DFT results

PET-OMat-S (machine-learned potential) predicts that GaTi2P3 in P-6m2 has a formation energy of -0.67 eV/atom.

SevenNet-0 (machine-learned potential) predicts that ordered Ta0.25Nb0.75C in Pm-3m has a lowest optical phonon at the zone centre (negative if imaginary) of 77.31 cm⁻¹.

PBE predicts that TiNb3O8 in P-43m (in the Hf3TiO8 lattice) has a density of states within about 0.4 eV of the Fermi level of 0.627 states/eV per atom.

r2SCAN+rVV10 predicts that AlInCu2O4 in P2/m (biaxially strained by -2.4% in the (001) plane) has a hole mass (harmonic mean over directions) of 1.125 m_e.

PBE predicts that NiFe2B3 in Cmcm (biaxially strained by -4.5% in the (001) plane) has a lattice constant a of 2.737 Å, a lattice constant b of 6.981 Å, a lattice constant c of 9.539 Å, a density of 7.392 g/cm³, a mean distance to the nearest neighbour of 1.932 Å and a shortest distance from B to its first shell of neighbours of 1.830 Å.

SevenNet-0+D3(BJ) (machine-learned potential) gives TaAlBa2O6 in P4/mmm a lowest optical phonon at the zone centre (negative if imaginary) of 99.45 cm⁻¹.

GFN1-xTB (tight binding) gives Al3P2As in P3m1 (ε_[1-100] = +1.5%, uniaxial) a volume of 21.6 Å³/atom.

PET-OMat-S+D3(BJ) (machine-learned potential) predicts that WSSe in P-3m1 (biaxially strained by +3% in the (0001) plane) has an energy relative to the unstrained cell of 25.24 meV/atom and a mean in-plane stress, positive in tension of 6.888 GPa.